a-InGaZnO4 obtained at a quenching rate of 3 K ps⁻¹, O atom (bonded to 1 Ga and 2 Zn at 1.86 to 1.90 Å), sample 4, generated by quenching, no defect introduced | HSE06 on r²SCAN geometries (remark: such values missed their lab check; a learned potential made the glass) | nuclear quadrupole coupling constant C_Q of ¹⁷O: 4.16 MHz